According to DFT-LDA, GeMgO3SZn2 (#25) (remark: doubtful) has a harmonic mean of the directional hole effective masses of 0.929 m₀.

According to DFT (PBEsol), zinc metastannate (#12) (remark: doubtful) has a harmonic mean of the directional hole effective masses of 2.858 m₀.